Calculated properties

Q: What does r2SCAN+rVV10 give for La₂O₃(0001) (P3̄m1)/HgCdO₂(111̄) (C2/m)?
A: The work of separation is 0.937 J/m², the shortest distance across is 2.27 Å and the interface dipole is 0.0688 eV.

Task: estimate the HSE06+SOC result for the interface of ZnₓCd₁₋ₓSe (x = 0.3125) with HgₓMg₁₋ₓSe (x = 0.3125), strained to Zn₀.₂₅Cd₀.₇₅Se (001).
Answer: electron barrier from the first layer into the second 0.0956 eV, hole barrier from the first layer into the second 0.267 eV, calculated first layer's gap 1.56 eV and calculated second layer's gap 1.92 eV